First-principles data

cubic HfO<sub>2</sub> (111)/Bi<sub>2</sub>Te<sub>2</sub>Se (0001) interface by r²SCAN+rVV10 -> work of separation 0.404 J/m², shortest distance across 2.93 Å, interface dipole 0.249 eV